Computed values

Task: estimate the r²SCAN on r²SCAN+rVV10 geometries result for a free-standing (101) slab of tetragonal (P42/nmc) Hf0.5Zr0.5O2 with 6 cation layers (indexed on a 3.6 × 3.6 × 5.2 Å cell, Hf and Zr in alternate planes, with 2 H2O taken up on each face, doped with 2 La for Hf and 1 O vacancy per 45 Å² cell, dopants in the second cation layer at the face with the higher vacuum level before doping) (remark: not checked against measurements; sensitive to the arrangement of H).
Answer: change in vacuum level difference upon doping (initially higher-E_vac face minus initially lower-E_vac face) 0.61 eV